DFT results

Formula, Symmetry, Case, Method, E_vac − E_VBM [eV], observed
alpha-SnO, P4/nmm, "atomically thin sheet, 4 layers", LDA, 4.51, "SnO (P4/nmm): ionisation energy = 4.65 eV (film, p-type, measured in air, photoelectron spectroscopy in air)"